Computed values

| Crystal | Space group | System | Functional | Remark | Theoretical band gap [eV] | experiment |
|---|---|---|---|---|---|---|
| alpha-Rb2Te | Pnma | (010) surface, 11.0 Å film | DFT-r2SCAN | - | 2.00 | bulk Rb2Te (phase not stated): band gap 3.3 eV |
| MgBeSn2P4 | No. 82 | - | DFT-HSE06 | - | 1.97 | - |
| AgInTiS3 | - | (010) surface slab, ~8 Å thick, indexed on the ordered crystal's axes, outermost In replaced by Hg | HISS | - | 0.00 | - |
| TiHfTaSe6 | No. 8 | two-dimensional (2D) nanosheet, 2-layer | rVV10 | - | 0.00 | - |
| platinum dialuminide (PtAl2) | - | (311) surface slab, ≈7 Å thick, Al → In substitution at the outermost Al sites | WC | - | 0.00 | - |
| Ni3Ga2Al | No. 123 | (110) surface plane, 8.1 Å thick | DFT-PBEsol | - | 0.00 | - |
| ordered Cd0.8Zn0.2Te | No. 82 | (100) surface plane, 10.1 Å thick | N12-SX | - | 1.80 | Cd0.8Zn0.2Te (alloy, F-43m): optical gap 1.57 eV (300 K, transmission cut-on energy, optical transmission) |
| AuCu2SiS4 | No. 121 | (100) surface plane, 13.4 Å thick | DFT-r2SCAN | - | 0.00 | - |
| Ba2TbNbO6 | No. 87 | (100) surface plane, 8.9 Å thick | DFT-HSE06 | doubtful | 3.85 | - |
| ordered Ge2.5Si1.5C | No. 44 | (100) surface plane, 7.2 Å thick | mBEEF | - | 0.00 | - |
| Cu2InSe2S | No. 9 | (010) surface plane, 5.9 Å thick | HSE12s | - | 0.00 | - |
| SrLa2 | No. 164 | (10-10) surface plane, 6.6 Å thick | DFT-HSE06 | - | 0.00 | - |
| Be6NiZn | No. 166 | - | DFT-HSE06 | - | 0.00 | - |
| VMo3 | - | (010) surface slab, parent-cubic {110} orientation, with a thickness of about 9 Å | vdW-DF3-opt2 | - | 0.00 | - |
| PtSSe | No. 166 | two-dimensional (2D) nanosheet, 2-layer | optB88-vdW | - | 1.15 | - |
| Pb3Sn2SeTe4 | No. 139 | (100) surface plane, 6.7 Å thick | DFT-HSE06 | - | 0.00 | - |
| Y5Ag | P4/mmm | (110) surface, 5.0 Å film | r2SCAN+D3(BJ)+SOC | - | 0.00 | - |
| NbW | No. 227 | (111) surface plane, 18.5 Å thick | HISS | - | 0.00 | - |
| Ni7Ge2Si | No. 139 | (100) surface plane, 3.6 Å thick | DFT-HSE06 | - | 0.00 | - |
| Zr2Ni2Sb | No. 127 | - | DFT-HSE06 | - | 0.00 | - |
| CrPd4Au4 | No. 139 | - | DFT-HSE06 | not the ground state | 0.00 | - |
| CaSn2Te3 | P-3m1 | (10-10) surface, 7.7 Å film | DFT-HSE06 | - | 0.91 | - |
| LuCuO2 | No. 166 | (11-20) surface plane, 3.4 Å thick | DFT-HSE06 | - | 3.54 | - |
| AlGeSe | No. 12 | - | PBEsol+D3(BJ) | - | 0.65 | - |
| Cs2LaRuO6 | No. 139 | - | DFT-r2SCAN | - | 0.00 | - |
| Sr2OPo | P4/nmm | (100) surface, 9.6 Å film | HISS | - | 2.13 | - |
| TiPdCuIn | No. 216 | (110) surface plane, 4.4 Å thick | TASK | - | 0.00 | - |
| ScAg8 | No. 139 | (100) surface plane, 8.6 Å thick | DFT-HSE06 | - | 0.00 | - |
| CeAgPb | No. 186 | (10-10) surface plane, 8.4 Å thick | DFT-PBEsol | - | 0.00 | - |
| Mg5Ni | No. 123 | - | DFT-HSE06 | - | 0.00 | - |
| TaWReS6 | No. 8 | - | HSE06+D3(BJ) | - | 1.12 | - |
| Sc5NiAg4 | P4/mmm | (110) surface, 4.6 Å film | DFT-HSE06 | - | 0.00 | - |